Simulation summary

| Compound | Symmetry | Theory | a-axis lattice constant [Å] | Unit-cell parameter c [Å] | Calculated density [g cm⁻³] | Mean nearest-neighbour distance [Å] |
|---|---|---|---|---|---|---|
| Sn2Cu3Ni3 | P-6m2 | GGA-PBEsol | 5.342 | 4.221 | 9.617 | 2.560 |